Computed values

## single Ga atom adsorbed on Mo(110)
transition-state theory on PBEsol with r2SCAN+rVV10's prefactor results
remark: the same calculation in r2SCAN+rVV10 missed its lab check on barriers
Γ_hop per path in the easiest direction at 25 °C: 150000 s⁻¹
Γ_hop per path in the easiest direction at 100 °C: 4.2e+06 s⁻¹
Γ_hop per path in the easiest direction at 250 °C: 1.9e+08 s⁻¹
Γ_hop per path in the easiest direction at 400 °C: 1.6e+09 s⁻¹

## a single Na adatom on Ru(0001)
transition-state theory on r2SCAN+rVV10 results
remark: this method missed its lab check on barriers; the program warned about an electronic state; only a scale, as the barrier is under 3 kT
Γ_hop per path in the easiest direction at 25 °C: 6e+11 s⁻¹
Γ_hop per path in the easiest direction at 100 °C: 6.5e+11 s⁻¹
Γ_hop per path in the easiest direction at 250 °C: 7e+11 s⁻¹
Γ_hop per path in the easiest direction at 400 °C: 7.3e+11 s⁻¹

## a single Ir adatom on monolayer 1T-HfSe2
transition-state theory on HSE06//r2SCAN+rVV10 results
remark: the same calculation in r2SCAN+rVV10 missed its lab check on barriers; the prefactor is assumed, and may be tenfold off
Γ_hop per path in the easiest direction at 25 °C: 3.5e+06 s⁻¹
Γ_hop per path in the easiest direction at 100 °C: 7.8e+07 s⁻¹
Γ_hop per path in the easiest direction at 250 °C: 3e+09 s⁻¹
Γ_hop per path in the easiest direction at 400 °C: 2.4e+10 s⁻¹

## single Fe atom adsorbed on Mg(0001)
transition-state theory on RPBE with r2SCAN+rVV10's prefactor results
remark: the same calculation in r2SCAN+rVV10 missed its lab check on barriers; only a scale, as the barrier is under 3 kT
Γ_hop per path in the easiest direction at 25 °C: 5.2e+11 s⁻¹
Γ_hop per path in the easiest direction at 100 °C: 6.5e+11 s⁻¹
Γ_hop per path in the easiest direction at 250 °C: 8.3e+11 s⁻¹
Γ_hop per path in the easiest direction at 400 °C: 9.5e+11 s⁻¹

## a single Pd adatom on Ir(111)
transition-state theory on PBEsol with r2SCAN+rVV10's prefactor results
remark: the same calculation in r2SCAN+rVV10 missed its lab check on barriers
Γ_hop per path in the easiest direction at 25 °C: 1.1e+09 s⁻¹
Γ_hop per path in the easiest direction at 100 °C: 5.1e+09 s⁻¹
Γ_hop per path in the easiest direction at 250 °C: 2.8e+10 s⁻¹
Γ_hop per path in the easiest direction at 400 °C: 7e+10 s⁻¹

## one Ta atom adsorbed on the Au(111) slab with an applied equibiaxial tensile strain of 1.5%
transition-state theory on r2SCAN+rVV10 results
remark: not checked against measurements; the adatom is metastable, as it's lower once it enters or rearranges the surface; the prefactor is assumed, and may be tenfold off
Γ_hop per path in the easiest direction at 25 °C: 2.3e+10 s⁻¹
Γ_hop per path in the easiest direction at 100 °C: 8.8e+10 s⁻¹
Γ_hop per path in the easiest direction at 250 °C: 4.5e+11 s⁻¹

## isolated Na atom on a single WS2 layer
transition-state theory on PBEsol with r2SCAN+rVV10's prefactor results
remark: the same calculation in r2SCAN+rVV10 missed its lab check on barriers; only a scale, as the barrier is under 3 kT
Γ_hop per path in the easiest direction at 25 °C: 2.1e+11 s⁻¹
Γ_hop per path in the easiest direction at 100 °C: 3.4e+11 s⁻¹
Γ_hop per path in the easiest direction at 250 °C: 6e+11 s⁻¹
Γ_hop per path in the easiest direction at 400 °C: 8.3e+11 s⁻¹

## isolated F adatom on the bare GaAs(110) surface
transition-state theory on r2SCAN+rVV10 results
remark: this method missed its lab check on barriers; the prefactor is assumed, and may be tenfold off
Γ_hop per path in the easiest direction at 25 °C: 0.011 s⁻¹
Γ_hop per path in the easiest direction at 100 °C: 11 s⁻¹
Γ_hop per path in the easiest direction at 250 °C: 28000 s⁻¹
Γ_hop per path in the easiest direction at 400 °C: 2.2e+06 s⁻¹

## one Zr atom adsorbed on O-covered TiN(111) (1 ML O at the positions of the next N plane)
transition-state theory on RPBE with r2SCAN+rVV10's prefactor results
remark: the same calculation in r2SCAN+rVV10 missed its lab check on barriers; an idealized termination
Γ_hop per path in the easiest direction at 25 °C: 1e-06 s⁻¹
Γ_hop per path in the easiest direction at 100 °C: 0.0059 s⁻¹
Γ_hop per path in the easiest direction at 250 °C: 120 s⁻¹
Γ_hop per path in the easiest direction at 400 °C: 27000 s⁻¹

## single Ti adatom on single-layer WSe2 with its in-plane lattice constant expanded by 1.5% in both directions
transition-state theory on HSE06//r2SCAN+rVV10 with r2SCAN+rVV10's prefactor results
remark: the same calculation in r2SCAN+rVV10 missed its lab check on barriers
Γ_hop per path in the easiest direction at 25 °C: 3.9e+08 s⁻¹
Γ_hop per path in the easiest direction at 100 °C: 3.4e+09 s⁻¹
Γ_hop per path in the easiest direction at 250 °C: 3.9e+10 s⁻¹
Γ_hop per path in the easiest direction at 400 °C: 1.5e+11 s⁻¹

## single S atom adsorbed on Rh(110)
transition-state theory on RPBE with PBEsol's prefactor results
remark: the same calculation in r2SCAN+rVV10 missed its lab check on barriers
Γ_hop per path in the easiest direction at 25 °C: 1.5e+06 s⁻¹
Γ_hop per path in the easiest direction at 100 °C: 2.5e+07 s⁻¹
Γ_hop per path in the easiest direction at 250 °C: 6e+08 s⁻¹
Γ_hop per path in the easiest direction at 400 °C: 3.5e+09 s⁻¹

## single S atom adsorbed on Ag(111)
transition-state theory on RPBE with r2SCAN+rVV10's prefactor results
remark: the same calculation in r2SCAN+rVV10 missed its lab check on barriers
Γ_hop per path in the easiest direction at 25 °C: 2.8e+09 s⁻¹
Γ_hop per path in the easiest direction at 100 °C: 1.2e+10 s⁻¹
Γ_hop per path in the easiest direction at 250 °C: 6.4e+10 s⁻¹
Γ_hop per path in the easiest direction at 400 °C: 1.6e+11 s⁻¹